Q: What does r2SCAN+rVV10 give for the etch step (*O)SiF3 + FNO(g) → *ONO + SiF4(g) (FNO breaking the last Si-O back bond; once the site has reacted with 1 HF) on α-quartz SiO2(0001) with a silanol number of 9.7 OH/nm² (all geminal) (in-plane cell area of 1.44 nm²)?
A: The zero-point correction to the activation barrier (from an intermediate) is -0.01 eV, the zero-point correction to the transition-state energy (relative to the separated reactants) is 0.05 eV, the zero-point correction to the adsorption energy before reaction is 0.03 eV and the zero-point correction to the reaction energy (from the separated reactants to the separated products) is 0.01 eV.

Q: What does r2SCAN on HSE06 geometries give for W replacing Hf neighboring Y replacing Hf (W_Hf–Y_Hf) in monoclinic HfO2 (charge -1, spin 1, about C1 symmetry, nucleus: O with 2 Hf at 2.04 to 2.10 Å and 1 W at 2.07 Å, 2.07 Å from the atom with the most spin) (remark: in a test radical the isotropic part was over 25% off the all-electron value)?
A: The isotropic ¹⁷O hyperfine coupling a is -2.15 MHz and the axial ¹⁷O hyperfine coupling b (A∥ = a + 2b) is -2.67 MHz.